Calculated properties

Calculations on CsPt2CuSi [I4mm] with r²SCAN yield an E_f of -0.22 eV per atom.
Calculations on BiAsS₃ [Pnma, orthorhombic] with r2SCAN+rVV10 yield an E_f of -0.27 eV per atom.
Calculations on AgLuS₂ [Pnma, orthorhombic] with HSE yield an E_f of -1.48 eV per atom.
With r²SCAN, we obtain for Al₃YN₄ [Pmc2₁, orthorhombic] an E_f of -1.58 eV per atom.
With r²SCAN, we obtain for Ga₂Co₂Ta₃ [I4/mmm, tetragonal] an E_f of -0.08 eV per atom.
Calculations on Au₂Cu₉Ge [P4/mmm, tetragonal] with r²SCAN yield an E_f of -0.01 eV per atom.
Calculations on Nb₄TaC₅ [Immm, orthorhombic] with r²SCAN yield an E_f of -0.65 eV per atom.
With r²SCAN, we obtain for Cs2PdGeO4 [P42/m] an E_f of -1.49 eV per atom.
With r2SCAN+rVV10, we obtain for GaInSeS₂ [P3̄m1, trigonal] an E_f of -0.75 eV per atom.
With r²SCAN, we obtain for Ni₂CsB₂ [C2/m, monoclinic] an E_f of -0.18 eV per atom.
Calculations on OsCr₇Pb₈O₃₂ [P1, triclinic] with r²SCAN yield an E_f of -1.68 eV per atom.
With r²SCAN, we obtain for ZnGeO₃ ilmenite an E_f of -1.76 eV per atom.
With r²SCAN, we obtain for Ta5Mo2C5 [I4/mmm] an E_f of -0.59 eV per atom.
With r2SCAN+rVV10, we obtain for Cu₁₇Na₂ [P4/nmm, tetragonal] an E_f of 0.04 eV per atom.
Calculations on BiYO₂Cl₂ [Pmm2, orthorhombic] with PBE0 yield an E_f of -2.27 eV per atom.
As measured, AlNdO3 (perovskite, R-3c) has a formation enthalpy of -1794.1 kJ/mol (298 K). With r²SCAN, we obtain for AlNdO₃ [Cmcm, orthorhombic] an E_f of -3.51 eV per atom.